Simulation summary

* aqueous Si–F bond breaking by H2O with HF as promoter in Si(SiH3)3–F (cluster model for Si following halogen-based etching), microsolvated by 3 extra waters, 1 mol/L etchant, associative route: LC-ωPBE-D3(BJ)/SMD//B3LYP-D4 (remark: this method missed its lab check; the change with temperature is unreliable) decadic logarithm of the Eyring–Polanyi rate per bond in s⁻¹ at 80 °C with etchant at 1 mol dm⁻³ 1.5
* hydrolysis of the Ge–F bond of Ge(OH)3-F in water, associative pathway in pure water, 3 extra explicit H2O: r2SCAN-D4/SMD//B3LYP-D4 (remark: this method missed its lab check; the change with temperature is unreliable) per-bond log10 TST rate (rate in s⁻¹) in water alone at T = 80 °C 7.2, per-bond log10 TST rate (rate in s⁻¹) in water alone at T = 160 °C 6.7
* aqueous oxidation of the Si-C bond of Si(OH)3-CH2SiH3 (a cluster model of SiC or SiCO) by H2O2, multistep oxidation in 1 M etchant with 3 extra explicit solvent waters: LC-ωPBE-D3(BJ)/SMD//B3LYP-D4 (remark: this method missed its lab check; the change with temperature is unreliable) decadic logarithm of the Eyring–Polanyi rate per bond in s⁻¹ at 80 °C with etchant at 1 mol dm⁻³ -16.1
* OH⁻ attack on SiH2(GeH3)–H (molecular model of SiGe) in water with rupture of the Si–H bond, microsolvated by 3 extra waters, 1 mol/L etchant, associative route: ωB97M-V/C-PCM//B3LYP-D4 (remark: this method missed its lab check; the change with temperature is unreliable) decadic logarithm of the Eyring–Polanyi rate per bond in s⁻¹ at 80 °C with etchant at 1 mol dm⁻³ 1.8
* the aqueous cleavage of the Si-N bond of SiF3-N(SiH3)2 (a cluster model of silicon nitride) by HF with H3PO4, 3 further explicit waters, etchant at 1 mol/L, its parts already together, associative path: r2SCAN-D4/SMD//B3LYP-D4 (remark: this method missed its lab check; the change with temperature is unreliable; ωB97M-V's Si-N barriers are far below those from measured etch rates) log10 of the Eyring rate constant per bond (s⁻¹) at 80 °C and 1 M preassociated etchant 6.0, log10 of the Eyring rate constant per bond (s⁻¹) at 160 °C and 1 M preassociated etchant 6.1
* aqueous oxidation of the Si-H bond of Si(NH2)3-H (a cluster model of hydrogen-rich nitride or polysilazane) by peracetic acid, multistep oxidation in 1 M etchant with 3 extra explicit solvent waters: LC-ωPBE-D3(BJ)/SMD//B3LYP-D4 (remark: this method missed its lab check; the change with temperature is unreliable; probably overstates the barrier, as another protonated group would leave first) decadic logarithm of the Eyring–Polanyi rate per bond in s⁻¹ at 80 °C with etchant at 1 mol dm⁻³ 2.7
* H3PO4-promoted Si–N hydrolysis of the silicon nitride model cluster Si(NH2)(OH)2-NH2 in water, microsolvated by 3 extra waters, 1 mol/L etchant, associative route: PBE0-D3(BJ)/SMD//B3LYP-D4 (remark: this method missed its lab check; the change with temperature is unreliable; ωB97M-V's Si-N barriers are far below those from measured etch rates) decadic logarithm of the Eyring–Polanyi rate per bond in s⁻¹ at 80 °C with etchant at 1 mol dm⁻³ 8.7, decadic logarithm of the Eyring–Polanyi rate per bond in s⁻¹ at 160 °C with etchant at 1 mol dm⁻³ 9.6
* neutral hydrolysis of the Si–C bond of the SiC or SiCO model cluster Si(OH)3-CH2SiH3 in water, 1 further explicit water, in pure water, direct path with no adduct: r2SCAN-D4/SMD//B3LYP-D4 (remark: this method missed its lab check; the change with temperature is unreliable) per-bond log10 TST rate (rate in s⁻¹) in water alone at T = 80 °C -14.9, per-bond log10 TST rate (rate in s⁻¹) in water alone at T = 160 °C -11.1
* aqueous SiH(SiH3)2-SiH3 + H2O reaction assisted by HF (Si–Si cleavage in a cluster model of silicon), explicit solvation by 3 extra waters, 1 molar etchant, direct channel, not via an adduct: LC-ωPBE-D3(BJ)/SMD//B3LYP-D4 (remark: this method missed its lab check; the change with temperature is unreliable) decadic logarithm of the Eyring–Polanyi rate per bond in s⁻¹ at 80 °C with etchant at 1 mol dm⁻³ -12.7
* the aqueous cleavage of the In-O bond of [In(OH)3-OSi(OH)3]⁻ (a cluster model of a silicate of In) by HF with H3O⁺, 3 further explicit waters, etchant at 1 mol/L, its parts already together, a path on which the metal first binds the new group: PBE0-D3(BJ)/SMD//B3LYP-D4 (remark: this method missed its lab check; the change with temperature is unreliable; the metal has fewer neighbors than in many solids, so may react far more easily than its film; the metal may hold too few waters; ωB97M-V's barriers on metals are below measured ones; forms with a further bridge, which can be much lower, were left out) log10 of the Eyring rate constant per bond (s⁻¹) at 80 °C and 1 M preassociated etchant 8.6
* attack of water on silicon (modeled by the Si(SiH3)3-H cluster), aided by H3PO4(aq), with rupture of the Si–H bond, explicit solvation by 3 extra waters, 1 molar etchant, direct channel, not via an adduct: ωB97M-V/C-PCM//B3LYP-D4 (remark: this method missed its lab check; the change with temperature is unreliable) decadic logarithm of the Eyring–Polanyi rate per bond in s⁻¹ at 80 °C with etchant at 1 mol dm⁻³ -12.1, decadic logarithm of the Eyring–Polanyi rate per bond in s⁻¹ at 160 °C with etchant at 1 mol dm⁻³ -9.4
* the aqueous oxidation of the Si-H bond of Si(OH)F2-H by peracetic acid, 3 further explicit waters, etchant at 1 mol/L, multistep oxidation: PBE0-D3(BJ)/SMD//B3LYP-D4 (remark: this method missed its lab check; the change with temperature is unreliable) decadic logarithm of the Eyring–Polanyi rate per bond in s⁻¹ at 80 °C with etchant at 1 mol dm⁻³ 0.7
* aqueous reaction in which H3PO4 breaks the Sn-O bond of the Sn(CH3)(OH)2-OSn(OH)2CH3 cluster (a model for a tin-oxo metal oxide resist), with 3 extra explicit water molecules and 1 M etchant, route where the new group first attaches to the metal: PBE0-D3(BJ)/SMD//B3LYP-D4 (remark: this method missed its lab check; the change with temperature is unreliable; the metal has fewer neighbors than in many solids, so may react far more easily than its film; the metal may hold too few waters; ωB97M-V's barriers on metals are below measured ones; forms with a further bridge, which can be much lower, were left out) decadic logarithm of the Eyring–Polanyi rate per bond in s⁻¹ at 80 °C with etchant at 1 mol dm⁻³ 8.9, decadic logarithm of the Eyring–Polanyi rate per bond in s⁻¹ at 160 °C with etchant at 1 mol dm⁻³ 9.3
* the aqueous cleavage of the Si-O bond of SiF3-OB(OH)3⁻ (a cluster model of borosilicate glass) by F⁻, 3 further explicit waters, etchant at 1 mol/L, associative path: r2SCAN-D4/SMD//B3LYP-D4 (remark: this method missed its lab check; the change with temperature is unreliable; continuum solvation is poor at so high a charge) decadic logarithm of the Eyring–Polanyi rate per bond in s⁻¹ at 80 °C with etchant at 1 mol dm⁻³ 6.0
* the aqueous cleavage of the Si-O bond of SiF2-O in the ring SiF2O(SiH2O)2 (a cluster model of strained SiO2) by HF with H3O⁺, 3 further explicit waters, etchant at 1 mol/L, its parts already together, associative path: LC-ωPBE-D3(BJ)/SMD//B3LYP-D4 (remark: this method missed its lab check; the change with temperature is unreliable) log10 of the Eyring rate constant per bond (s⁻¹) at 80 °C and 1 M preassociated etchant 1.5
* NH2O⁻-induced Si–C bond scission in Si(OH)3–CH3 (low-k OSG cluster model) in aqueous solution, microsolvated by 3 extra waters, 1 mol/L etchant, associative route: DLPNO-CCSD(T)/CBS//B3LYP-D4 plus ωB97M-V/SMD solvation (remark: this method missed its lab check; the change with temperature is unreliable; B3LYP-D4 and ωB97M-V disagree, so the saddle may be misplaced) decadic logarithm of the Eyring–Polanyi rate per bond in s⁻¹ at 80 °C with etchant at 1 mol dm⁻³ -7.6
* aqueous-phase reaction SiH2(OH)-Si(SiH3)(GeH3)2 + H2O (Si–Si cleavage, SiGe cluster model), neat H₂O, direct path not via an adduct, 3 added explicit H₂O: LC-ωPBE-D3(BJ)/SMD//B3LYP-D4 (remark: this method missed its lab check; the change with temperature is unreliable) per-bond log10 TST rate (rate in s⁻¹) in water alone at T = 80 °C -2.6, per-bond log10 TST rate (rate in s⁻¹) in water alone at T = 160 °C -1.5
* aqueous cleavage of the Si-N bond of Si(OPO(OH)2)(OH)2-NHSiH3 (a cluster model of nitride in phosphoric acid) by water (helped by H3PO4), microsolvated by 3 extra waters, 1 mol/L etchant, associative route: PBE0-D3(BJ)/SMD//B3LYP-D4 (remark: this method missed its lab check; the change with temperature is unreliable; ωB97M-V's Si-N barriers are far below those from measured etch rates) decadic logarithm of the Eyring–Polanyi rate per bond in s⁻¹ at 80 °C with etchant at 1 mol dm⁻³ 8.8, decadic logarithm of the Eyring–Polanyi rate per bond in s⁻¹ at 160 °C with etchant at 1 mol dm⁻³ 8.0
* aqueous SiH2(OH)-SnH3 + OH⁻ reaction (Si–Sn cleavage, SiGeSn cluster model), microsolvated by 3 extra waters, 1 mol/L etchant, associative route: DLPNO-CCSD(T)/CBS//B3LYP-D4 plus ωB97M-V/SMD solvation (remark: this method missed its lab check; the change with temperature is unreliable) decadic logarithm of the Eyring–Polanyi rate per bond in s⁻¹ at 80 °C with etchant at 1 mol dm⁻³ 3.7
* aqueous-phase H2O2 oxidation of the Ge-H bond in the GeH(GeH3)2-H cluster model of Ge, 4 additional explicit water molecules, 1 M etchant, single-step oxidation: ωB97M-V/C-PCM//B3LYP-D4 (remark: this method missed its lab check; the change with temperature is unreliable; B3LYP-D4 and ωB97M-V disagree, so the saddle may be misplaced; probably too high, as this functional overestimates saddles with a long O-O bond; ωB97M-V's barriers for Ge and SiGe are far above those from measured etch rates) decadic logarithm of the Eyring–Polanyi rate per bond in s⁻¹ at 80 °C with etchant at 1 mol dm⁻³ -12.9
* aqueous oxidation of the Si-H bond of Si-H at a corner of a ten-atom cage cut from silicon and capped with H, as on a (111) face (a cluster model of silicon) by HO2⁻, multistep oxidation in 1 M etchant with 3 extra explicit solvent waters: PBE0-D3(BJ)/SMD//B3LYP-D4 (remark: this method missed its lab check; the change with temperature is unreliable) decadic logarithm of the Eyring–Polanyi rate per bond in s⁻¹ at 80 °C with etchant at 1 mol dm⁻³ 0.7
* aqueous cleavage of the Ge-Si bond of GeH2-Si on an edge of a ten-atom cage cut from silicon and capped with H, as on a (100) face, with Si elsewhere (a cluster model of SiGe) by HF, explicit solvation by 3 extra waters, 1 molar etchant, direct channel, not via an adduct: r2SCAN-D4/SMD//B3LYP-D4 (remark: this method missed its lab check; the change with temperature is unreliable; ωB97M-V's barriers for Ge and SiGe are far above those from measured etch rates) decadic logarithm of the Eyring–Polanyi rate per bond in s⁻¹ at 80 °C with etchant at 1 mol dm⁻³ -13.4
* the aqueous cleavage of the Si-Si bond of SiH(SiH3)(OH)-SiH3 (a cluster model of silicon) by OH⁻, 3 further explicit waters, etchant at 1 mol/L, associative path: LC-ωPBE-D3(BJ)/SMD//B3LYP-D4 (remark: this method missed its lab check; the change with temperature is unreliable) decadic logarithm of the Eyring–Polanyi rate per bond in s⁻¹ at 80 °C with etchant at 1 mol dm⁻³ 4.8
* Si–N bond-breaking reaction of Si(NH2)3-NHSiH3 (a cluster representing silicon nitride) with HF and acetic acid in water, with 3 extra water molecules treated explicitly, 1 mol L⁻¹ preassembled etchant, via an associative pathway: r2SCAN-D4/SMD//B3LYP-D4 (remark: this method missed its lab check; the change with temperature is unreliable; probably overstates the barrier, as another protonated group would leave first; ωB97M-V's Si-N barriers are far below those from measured etch rates) log10 of the Eyring rate constant per bond (s⁻¹) at 80 °C and 1 M preassociated etchant 8.3